Simulation summary

4H-carborundum, Sc_Si-V_C complex, 4H polytype, charge +1, on the C site with 4 Si at 1.88 to 1.90 Å and the Si site with 4 C at 1.88 to 1.89 Å, atom: Sc with 4 C at 2.12 to 2.90 Å, part of the defect by r²SCAN ΔSCF (remark: such values missed their lab check, which had only other elements) => Sc 2p XPS chemical shift vs. Sc on the Si site (q = -1) 1.63 eV, initial-state component of the Sc 2p XPS chemical shift, referenced to scandium substituting for silicon in the -1 charge state 1.84 eV, final-state relaxation contribution to the Sc 2p BE shift (reference: Sc on the Si sublattice at charge -1) -0.21 eV
periclase (magnesium monoxide), B_Mg-Sc_Mg complex, charge +2, atom: Sc with 6 O at 2.05 to 2.17 Å, part of the defect by r²SCAN ΔSCF (remark: such values missed their lab check, which had only other elements) => Sc 2p XPS chemical shift vs. Sc on the Mg site (q = +1) 0.04 eV, initial-state component of the Sc 2p XPS chemical shift, referenced to scandium substituting for magnesium in the +1 charge state 0.01 eV, final-state relaxation contribution to the Sc 2p BE shift (reference: Sc on the Mg sublattice at charge +1) 0.03 eV